Within LAK on r²SCAN geometries, an O atom (bonded to 2 Ga and 1 Zn; 2.91 Å from the defect) at interstitial H (charge -1; as a hydroxyl; nearest metals Zn at 2.2 Å, Ga at 2.6 Å, Ga at 2.7 Å, Ga at 2.8 Å and Ga at 2.9 Å) in gallium zinc oxide (amorphous, 5 Ga per 1 Zn) (remark: such values missed their lab check; a learned potential made the glass; metals trap two of the electrons; includes a lasting rearrangement of the glass) is found to have an electric quadrupole coupling constant C_Q of the O-17 nucleus of 5.05 MHz.
An O atom (bonded to 4 In at 2.09 to 2.27 Å) (the lower in coupling of 2 such) in amorphous In2O3 (defect-free, quenched sample 7) was studied in HSE06 on r²SCAN geometries (remark: such values missed their lab check; a learned potential made the glass), where its electric quadrupole coupling constant C_Q of the O-17 nucleus equals -2.05 MHz.